{"compound": "α-cristobalite SiO2(101) slab with single (Q3) silanols at a coverage of 4.9 nm⁻²", "system": "N atom (in a molecule with no bond to the surface; bonded to 2 C; accepting an H bond from O) of intact adsorbed 1,2,4-triazole, coverage 0.61 × 10¹⁴ cm⁻²", "method": "PBEsol ΔSCF on r2SCAN+rVV10 geometries", "remark": "not checked against measurements", "core-level N 1s binding-energy shift (relative to N bonded to 2 C in gaseous triazole) [eV]": 0.42}
{"compound": "amorphous Si3N4 with 4.3 NH2 and 4.3 NH per nm²", "system": "N atom (bonded to 2 C and Hf; one of 3 alike) of intact adsorbed Hf(NMe2)4, coverage 0.86 per nm²", "method": "PBEsol ΔSCF on r2SCAN+rVV10 geometries", "remark": "not checked against measurements; one small patch, and a learned potential made the glass; the surface is metastable, as it has a lower form; a bond of the surface opens", "core-level shift (CLS) of N 1s referenced to the N atom with 2 C and one Hf as nearest neighbors in an isolated Hf(NMe2)4 molecule [eV]": -0.76}